DFT results

- unsupported (110) nanosheet comprising 6 cationic layers of t-ZrO<sub>2</sub> (P42/nmc), indexed on a 3.6 × 3.6 × 5.2 Å cell, with 4 H2O taken up on each face per 26 Å² cell: LDA on r²SCAN+rVV10 geometries (remark: the same calculation in r2SCAN+rVV10 missed its lab check; the bare film is only metastable) mean H<sub>2</sub>O uptake energy per molecule, relative to the adsorbate-free film (negative if downhill) -1.650 eV
- Pbcn HfO<sub>2</sub> (101) slab in vacuum (8 cation layers), indexed on a 4.9 × 5.7 × 5.2 Å cell, with 2 H2O taken up on each face per 41 Å² cell: r²SCAN+rVV10 (remark: this method missed its lab check; the bare film is only metastable) mean H<sub>2</sub>O uptake energy per molecule, relative to the adsorbate-free film (negative if downhill) -1.892 eV
- free-standing (101) slab of polar orthorhombic (Pca21) Hf<sub>0.5</sub>Zr<sub>0.5</sub>O<sub>2</sub> with 8 cation layers, polar axis c, Hf and Zr in alternate planes, with 1 H2O taken up on each face and 1 × (H⁺ taken off on the positive face and H⁺ added on the negative face) per 37 Å² cell: LDA on r²SCAN+rVV10 geometries (remark: not checked against measurements; the bare film is only metastable) reaction energy per cell of the bare film taking up H<sub>2</sub>O (negative when exothermic) -5.271 eV